Calculated properties

We ran rev-vdW-DF2 on a substitutional Mo impurity at a lattice site 1.2 Å beneath the (110) surface of Rh and found that its height of Mo above the clean surface's top atoms is -1.15 Å, its displacement of Mo from the lattice site is 0.05 Å, its distance from Mo to the nearest Rh is 2.57 Å, its Bader charge of Mo is 0.98 e and its largest displacement of a host atom is 0.05 Å.
We ran rev-vdW-DF2 on Mo in place of one Pd atom 2.3 Å below the Pd(111) surface and found that its height of Mo above the clean surface's top atoms is -2.22 Å, its displacement of Mo from the lattice site is 0.04 Å, its distance from Mo to the nearest Pd is 2.70 Å, its Bader charge of Mo is 1.11 e and its largest displacement of a host atom is 0.05 Å.